Calculated properties

Compound; Symmetry; System; Method; Remark; Result
Sn2TeSe6; #162; -; r²SCAN+D3(BJ); -; average volume per atom 26.9 Å3/atom
Ag8Ni; #139; ε_biax = +3% in the (001) plane, all other strains zero; HSE12; -; computed VBM–CBM gap 0.00 eV
FeCo4Ga; #12; -; DFT-r2SCAN; -; total magnetic moment per atom 1.59 μB/atom
CsAgCdSe2; #119; -; rev-vdW-DF2; -; computed VBM–CBM gap 0.69 eV
Al5InP2As4; P3m1; +2% uniaxial strain along [1-100], other dimensions held; DFT-PBEsol; -; me* 0.34 m_0
C13H9NSe; #19; under an applied pressure of 4 GPa; r²SCAN+D3(BJ); -; lowest ω_opt(Γ) (< 0 if imaginary) 34.04 cm-1
LuCuO3; Pbcm; -; DFT-r2SCAN; -; "a-axis length 3.673 angstrom; b 12.10 angstrom; cell length c 5.243 angstrom; mass per unit volume 8.170 g/cm3; average distance from each atom to its closest neighbor 1.907 angstrom; shortest Lu–X distance (X in the first shell) 2.252 angstrom"
TiFeNiZn; F-43m; on the lattice of TiFeNiAl; DFT-PBEsol; -; bulk modulus B 180 GPa
Cu8Ru; #139; -; DFT-PBEsol; -; bulk modulus B 182 GPa
MnIrCoGe; F-43m; -; DFT-PBEsol; -; formation energy from the elements -0.21 eV/atom
CaAuSb; P63mc; +1.6% biaxial strain in the (10-10) plane; DFT-r2SCAN; -; "energy relative to the unstrained structure 3.170 meV atom⁻¹; average in-plane stress (tensile positive) 1.282 GPa"
Mn4PdPt; #38; -; PBEsol+DMFT; -; "highest long-lived on-site d-electron moment in the paramagnetic (PM) phase 2.630 μB; largest instantaneous d-shell moment m_inst 3.108 μB"
C4H5N3O2; P1; -; r²SCAN+D3(BJ); -; lowest ω_opt(Γ) (< 0 if imaginary) 78.20 cm-1
BaPdGa; P21/c; -; SevenNet-0 (machine-learned potential); -; "modulus of rigidity (Hill average) 10.19 GPa; Young's modulus (Voigt–Reuss–Hill average) 27.14 GPa; polycrystalline Poisson's ratio ν (Hill average) 0.332; longitudinal sound speed in the polycrystalline material 2.549 km s⁻¹; transverse elastic wave velocity in the polycrystal 1.278 km s⁻¹; Debye temperature derived from elastic moduli 140.8 K"
Li5HF4; R-3m; -; DFT-PBEsol; -; formation energy from the elements -2.46 eV/atom
Cu5Sn; Cmmm; at 4 GPa; DFT-PBEsol; -; DOS near EF (about ±0.2 eV) 0.280 states/eV per atom
CaNiSi2; #194; -; PBEsol+DMFT; -; "highest long-lived on-site d-electron moment in the paramagnetic (PM) phase 0.001 μB; largest instantaneous d-shell moment m_inst 0.934 μB; m*/m_band 1.041"
MgRuCuZn; #47; -; DFT-PBEsol; -; average volume per atom 13.5 Å3/atom
Hf2RuGe; P21/m; -; SevenNet-0 (machine-learned potential); -; bulk modulus B 123 GPa
Zn3SeTe2; C222; +1.5% biaxial strain in the (001) plane; DFT-HSE06; -; computed VBM–CBM gap 0.98 eV
TaWNbC3; #156; -; DFT-r2SCAN; -; average volume per atom 10.9 Å3/atom
Mg2HgZnS4; #8; -; DFT-r2SCAN; -; average volume per atom 22.6 Å3/atom
Nb7Ni; R-3m; +0.5% uniaxial strain along [11-20]; DFT-r2SCAN; -; average volume per atom 17.1 Å3/atom
Cs2AlH5; #123; -; DFT-PBEsol; -; lowest ω_opt(Γ) (< 0 if imaginary) 54.32 cm-1
AlSe; P63mc; -; rVV10; -; average volume per atom 25.7 Å3/atom
Hf2ZrVMn2Si4; #8; -; DFT-r2SCAN; doubtful: the average over energy may be far from the value at the Fermi level itself, and can even change the other way; DOS near EF (about ±0.2 eV) 0.625 states/eV per atom
KIrO2; #164; -; Hartree-Fock+SOC; -; bulk modulus B 130 GPa
Ca4Hf3O10; I4/mmm; on the lattice of Sr4Hf3O10; DFT-r2SCAN; -; "average distance from each atom to its closest neighbor 2.182 angstrom; d_avg (Ca site to first-shell neighbours) 2.867 angstrom"
Nb3HfSi2Sn2; P-6m2; -; DFT-PBEsol; -; average volume per atom 19.2 Å3/atom
PbTi2SnO6; #38; uniaxial [100] strain of -1%; DFT-PBEsol; doubtful; me* 1.11 m_0
Ba5Hf4Te13; #139; -; DFT-r2SCAN; -; DOS near EF (about ±0.4 eV) 0.144 states/eV per atom
RbKNaBi; #186; -; PET-MAD-S 1.6 (machine-learned potential); -; average volume per atom 42.0 Å3/atom